DFT results

## amorphous In-Zn oxide (In:Zn = 1:1), In atom (bonded to 5 O at 2.07 to 2.27 Å), defect-free, quenched sample 1
LAK on r2SCAN geometries results
remark: such values missed their lab check, which had only other elements; a learned potential made the glass
¹¹⁵In quadrupole coupling C_Q (eQV_zz/h): 373 MHz

## amorphous oxide of Ga and Zn in the atomic ratio 5:1, Ga atom (bonded to 4 O; 3.66 Å from the defect) at an O vacancy (charge 0; the missing O was bonded to 2 Ga and 1 Zn; nearest metals Ga at 1.6 Å, Ga at 1.8 Å, Zn at 2.5 Å, Ga at 3.0 Å and Ga at 3.3 Å)
DFT-r2SCAN results
remark: such values missed their lab check; a learned potential made the glass
quadrupole interaction constant C_Q of the ⁷¹Ga nucleus: 11.9 MHz
η (EFG): 0.49